When a pair made of a germanium-for-silicon substitution and a phosphorus-for-silicon substitution (Ge$_{\mathrm{Si}}$–P$_{\mathrm{Si}}$) in 4H-SiC (4H polytype, charge +1, on the Si site with 4 C at 1.89 to 1.90 Å and the Si site with 4 C at 1.88 to 1.89 Å, atom: P with 4 C at 1.81 to 1.82 Å, part of the defect) is calculated with HSE06 ΔSCF on r2SCAN geometries (remark: such values missed their lab check, which had only other elements), the P 2p XPS chemical shift vs. P on the Si site (q = +1) is -0.02 eV.

When a single Ag adatom on W(211) is calculated with transition-state theory on r2SCAN+rVV10 with PBEsol's prefactor (remark: this method missed its lab check on barriers; the slab's magnetism may be an artefact), the k$_{hop}$ per path along the easiest direction (T = 25 °C) is 6.3e+07 s⁻¹, the k$_{hop}$ per path along the easiest direction (T = 100 °C) is 4.4e+08 s⁻¹, the k$_{hop}$ per path along the easiest direction (T = 250 °C) is 4e+09 s⁻¹ and the k$_{hop}$ per path along the easiest direction (T = 400 °C) is 1.4e+10 s⁻¹.

We ran PBEsol on HSE06 geometries on an osmium-for-zinc substitution (Os$_{\mathrm{Zn}}$) in zincite (ZnO) (charge +3, spin 1/2, about Cs symmetry, nucleus: Os with 5 O at 1.79 to 2.07 Å, part of the defect and with the most spin) and found that its atomic spin population (Voronoi partitioning) is 0.621 electrons.

When the band of the symmetric N-C stretch of CH3 bonded to N (mixed with the rock of CH3 bonded to N; Si-N stretch of N bonded to two C and Si; one mode per cell) at the reacting site after the step SiMe3(NMe2) → SiMe3* + NMe2* on bare (0001) surface of β-Si$_3$N$_4$ (cell area 1.5 nm²) is calculated with GGA-PBEsol (remark: the product may have lower forms), the average length of the stretching bonds is 1.447 Å.

When a threefold-coordinated Ga atom with one dangling bond and three N neighbours, near the interface between Al$_2$O$_3$ and Al$_{0.25}$Ga$_{0.75}$N(0001) (0.9 Å into the Al0.25Ga0.75N from interface 1, the Ga face, (0001), of Al0.25Ga0.75N against Al2O3, total charge 0, reaction: Ga-H → bare Ga + H on a nearby anion) is calculated with HSE (remark: one path at one site in one model; not checked against measurements), the E$_a$ (forward) is 2.48 eV, the activation energy of the reverse reaction is 0.77 eV and the ΔE = E$_{final}$ − E$_{initial}$ is 1.71 eV.

We ran ωB97M-V/C-PCM//B3LYP-D4 on the breaking of the Si–O bond by aqueous H$_3$PO$_4$ plus H$_3$O⁺ in a Si(NH$_2$)$_2$(OH)-OSiH$_3$ cluster representing silicon oxynitride (associative reaction path, 1 M etchant as a preformed complex, 3 added explicit waters) (remark: this method missed its lab check; probably overstates the barrier, as another protonated group would leave first) and found that its ΔG‡ at 25 °C (maximum rise in G from the reactants or any prior minimum) is 52.8 kJ mol⁻¹ and its log10 of the pseudo-first-order Eyring rate constant per bond in s⁻¹ at 25 °C and 1 mol/L preassociated etchant is 3.6.

When an NbOI2-type monolayer of TiOF2 (relaxed from a polar start) is calculated with LDA (remark: not checked against measurements; the polar form is unstable; another form is lower than the polar one), the calculated band gap E$_g$ is 2.76 eV.

We ran r2SCAN on HSE06 geometries on a pair made of a zirconium-for-silicon substitution and interstitial fluorine (Zr$_{\mathrm{Si}}$–F$_{\mathrm{i}}$) in alpha-quartz SiO$_2$ (charge 0, spin 1/2, about C1 symmetry, nucleus: Si with 4 O at 1.61 to 1.63 Å, 3.53 Å from the atom with the most spin) (remark: the isotropic part lacks core polarization) and found that its isotropic hyperfine interaction with the ²⁹Si nucleus is -0.06 MHz and its ²⁹Si dipolar hyperfine coupling T (A∥ = a$_{iso}$ + 2T) is -0.36 MHz.

When scission of surface-bound HCOOH into surface-bound HCO and OH on Ru(10$\bar{1}$5) predosed with O to 8.9 atoms/nm² (surface cell area 1.35 nm²) is calculated with harmonic transition-state theory on r2SCAN+rVV10//rev-vdW-DF2 (remark: the same calculation in rev-vdW-DF2 missed its lab check on clean surfaces' barriers; the barrier may be too high, as the path starts above the reactants' lowest state; the layer rearranges into a higher form than its reference, and a lower one may exist; the search may have missed a lower arrangement of the layer), the 200 °C forward rate constant, log10(k/s⁻¹) is -1.0, the 300 °C forward rate constant, log10(k/s⁻¹) is 1.4 and the 400 °C forward rate constant, log10(k/s⁻¹) is 3.1.

We ran r2SCAN+rVV10//rev-vdW-DF2 on the reaction IrO(CH2CHCHCH2)* → Ir(CH2CHCHCH2)* + O* on Ir(211) (remark: the same calculation in rev-vdW-DF2 missed its lab check) and found that its reaction barrier measured from the adsorbed reactant is 0.60 eV.

When an O atom (bonded to 2 In and 2 Ga; 3.91 Å from the defect) at interstitial H (charge +1; as a hydroxyl; nearest metals Ga at 2.4 Å, Ga at 2.4 Å, Ga at 2.7 Å, In at 3.1 Å and Ga at 3.1 Å) in a-InGaZnO (In:Ga:Zn = 1:4:1) is calculated with HSE06 on r2SCAN geometries (remark: such values missed their lab check; a learned potential made the glass), the C_Q(¹⁷O) is -2.28 MHz.

When the recoil ejection of O from the surface of rearranged form of fluorinated β-Ga2O3(010), with terminal F and bridging F (9.664 eV O recoil perpendicular to and away from the surface, site 1.75 Å below the outermost atom, 3 O–Ga surface bonds, cell area 1.37 nm², 0 K, one run) is calculated with r2SCAN molecular dynamics, the displacement of O along the outward surface normal after 74.83 fs is 3.56 Å and the displacement of O along the outward surface normal after 95.83 fs is 4.02 Å.

We ran r2SCAN on HSE06 geometries on a chromium-for-aluminum substitution (Cr$_{\mathrm{Al}}$) in α-Al$_2$O$_3$ (net charge -1, spin quantum number 2, approx. C1 local symmetry) and found that its total spin-up minus spin-down population of the Al atoms is 0.04 electrons, its total spin-up minus spin-down population of the Cr atoms is 3.61 electrons and its total spin-up minus spin-down population of the O atoms is 0.35 electrons.

We ran B3LYP-D4/C-PCM on the first intermediate in the aqueous cleavage of the Sn-O bond of Sn(CH3)(OH)2-OSn(OH)2CH3 (a cluster model of a tin-oxo resist) by HF2⁻ (3 further explicit waters, etchant at 1 mol/L, a path on which the metal first binds the new group; at this point: with the bond whole and a new group other than water on the metal) and found that its Sn(central)–O(leaving) bond length is 2.225 Å and its entering group–reaction centre–leaving group bond angle is 171 degrees.

We ran r2SCAN ΔSCF on a pair made of a silicon-for-yttrium substitution and an yttrium-site vacancy (Si$_{\mathrm{Y}}$–V$_{\mathrm{Y}}$) in cubic Y$_2$O$_3$ in Ia$\bar{3}$, No. 206 (charge -2, on the Y site with 6 O at 2.25 to 2.33 Å, atom: O with 3 Y at 2.13 to 2.22 Å, 2.6 Å from the defect) (remark: such values missed their lab check) and found that its binding-energy shift of the O 1s photoemission peak from its position in the defect-free material is -1.26 eV, its initial-state component of the oxygen 1s XPS chemical shift, referenced to the defect-free host is -1.27 eV and its final-state contribution to the O 1s core-level shift relative to the perfect crystal is 0.01 eV.

We ran PW6B95-D3(BJ)//ωB97X-D3(BJ) on the reactant complex of the gas-phase abstraction SiH(N(CH3)2)3 + Cl → Si(N(CH3)2)3 + HCl (spin doublet) (remark: not checked against measurements) and found that its enthalpy change from the free reactants at 298 K is -96.6 kJ mol⁻¹.

When a surface Hf atom (bonded to 5 O and N, and to F of the adsorbate; 1.3 Å below the adsorbate-free surface's top heavy atom) beside intact adsorbed SiF4 on aminated monoclinic HfO2(001), with 3.8 bridging NH2 and 3.8 bridging OH per nm² (coverage 0.95 per nm²) is calculated with r2SCAN on r2SCAN+rVV10 geometries (remark: the surface is metastable, as it has a lower form), the Bader effective charge of hafnium in the ground state is 2.64 e and the Bader atomic charge q(Hf) in the core-hole final state, hole charge counted is 2.78 e.

When the aqueous-phase reaction In(OH)F(H$_2$O)-NHIn(OH)$_2$(H$_2$O) + H$_2$O$_2$ breaking the In-N bond but not the O-O bond of H$_2$O$_2$ (cluster model of InN) (explicit solvation by 3 further H2O, 1 mol dm⁻³ etchant, mechanism in which the metal first coordinates the new ligand) is calculated with LC-ωPBE-D3(BJ)/SMD//B3LYP-D4 (remark: this method missed its lab check; the metal has fewer neighbors than in many solids, so may react far more easily than its film; the metal may hold too few waters; ωB97M-V's barriers on metals are below measured ones; forms with a further bridge, which can be much lower, were left out), the ΔG‡ at 25 °C (maximum rise in G from the reactants or any prior on- or off-path minimum) is 69.4 kJ mol⁻¹ and the log10 of the per-bond transition state theory rate in s⁻¹ at 25 °C in 1 M etchant is 0.6.

We ran r2SCAN on r2SCAN+rVV10 geometries on an O atom (bonded to Mo; accepting an H bond from N; one of 2 alike) of intact adsorbed MoO2Cl2 on AlN(10$\bar{1}$0) with one NH$_2$ on each surface Al atom and one H on each surface N atom (surface coverage 1.08 nm⁻²) and found that its Bader effective charge of oxygen in the ground state is -0.89 e and its range of initial-state O 1s core-level shifts among like atoms (max − min) is 0.10 eV.

When an extra Mo atom in amorphous La2Si2O7 (charge 0, mean over cells' lowest sites) is calculated with HSE06 on r2SCAN geometries (remark: not checked against measurements; a learned potential made the glass), the formation energy with μ_Mo set to the energy of an isolated Mo atom is -1.26 eV.

We ran HISS on a titanium-site vacancy (V$_{\mathrm{Ti}}$) in anatase TiO$_2$ in I4$_1$/amd, No. 141 (spin magnetic moments of 0 and 1 μB in charge states -2 and -3, respectively, metastable in charge state -2) (remark: one charge is never the lowest (negative U); a lower electronic state was found; one vibration describes it poorly; the carrier changes its orbital on the way; the host also self-traps holes; from an extrapolated curve; such barriers missed their lab check, and real ones can be far lower) and found that its Marcus barrier for hole capture in charge state -3 is 0.25 eV.

We ran optB88-vdW//rev-vdW-DF2 on WBr5 adsorbed on the Br-precovered (5.6 nm⁻²), Si-terminated (112) surface of tetragonal WSi2 (1.24 nm² of surface per periodic cell) (remark: the same calculation in rev-vdW-DF2 missed its lab check on clean surfaces; the surface itself rearranges; the layer rearranges into a higher form than its reference, and a lower one may exist; the layer has a lower arrangement that the search missed) and found that its adsorption energy ΔE$_{ads}$ (exothermic negative) is -0.62 eV.

When a pair made of gold at a substitutional site and selenium at a substitutional site (Au$_{\mathrm{Si}}$–Se$_{\mathrm{Si}}$) in diamond cubic Si in Fd$\bar{3}$m, No. 227 (charge +1, spin 1, about C3v symmetry, nucleus: Si with 4 Si at 2.33 to 2.36 Å, 3.74 Å from the atom with the most spin, mean of 3 alike) is calculated with HSE (remark: the ground state is unsure; the isotropic part lacks core polarization), the isotropic hyperfine interaction with the ²⁹Si nucleus is 3.30 MHz and the ²⁹Si dipolar hyperfine coupling T (A∥ = a$_{iso}$ + 2T) is -0.44 MHz.

We ran RPBE on a 3-atom Pd cluster on bare CoSi2(111), ending in a Si-Co-Si trilayer (lowest form found, unreacted with the surface) (remark: the same calculation in r2SCAN+rVV10 missed its lab check) and found that its cluster binding energy per atom vs. separated adatoms on the surface (positive = bound) is -0.50 eV and its cohesive energy per atom of the adsorbed cluster, including its bonding to the surface, vs. free atoms (positive = bound) is 3.65 eV.